According to LDA, SrPbF6 (Fm-3m) has an electron effective mass of 0.87 m0.
According to LDA, Ag2 Ge1 Hg1 Se2 Te2 (Fmm2) (remark: without LO-TO splitting) has a maximum zone-center phonon frequency (no LO-TO splitting) of 239 cm-1.
At the PBEsol level, B2 Mo1 Re1 (Amm2) (in the ReCrB2 lattice) (remark: without LO-TO splitting) shows a maximum zone-center phonon frequency (no LO-TO splitting) of 817 cm-1.
At the PBEsol level, Ni7Ge (Fm-3m) (+2.4% biaxial strain in the (001) plane) shows an electronic density of states near the Fermi level (within about 0.2 eV) of 1.327 states/eV per atom, a DOS spin polarization near E_F of -62.20 %, a maximum atom-resolved spin moment of 0.568 Bohr magnetons, a strain energy of 8.210 meV atom⁻¹ and an average in-plane stress (tensile positive) of 4.775 GPa.
According to PET-MAD-S 1.6 (machine-learned potential), Hg4 Mg1 S4 Te1 (Imm2) (remark: without LO-TO splitting) has a maximum zone-center phonon frequency (no LO-TO splitting) of 343 cm-1.
According to r2SCAN, Ag2 Al1 (I4/mmm) (remark: doubtful) has a lattice parameter c of 9.073 angstrom.
According to HSE03, Al3 Sr2 Zn1 (Cm) has an electronic density of states near the Fermi level (within about 0.2 eV) of 0.351 states/eV per atom.
At the PBEsol level, Hf1 Se1 (P63/mmc) (in the TiSe lattice) shows a mean nearest-neighbor separation of 2.571 angstrom and a mean bond length between the Hf site and its 6 nearest neighbours of 2.571 angstrom.
At the HSE06 level, Au2 Ga1 Mn1 (Fm-3m) shows a bulk modulus of 110 GPa.
At the PET-MAD-S 1.6 (machine-learned potential) level, Be3 Hg3 Se4 Te2 (P3m1) shows a volume of 24.9 Å³/atom.
According to HSEsol, Zr2CO (R3m) has a calculated band gap of 0.00 eV.
At the r2SCAN level, Hf2NbZn (P4/mmm) (remark: doubtful: two programs disagree under PBEsol) shows a (ρλ)_c of 17.61 10⁻¹⁶ Ω m².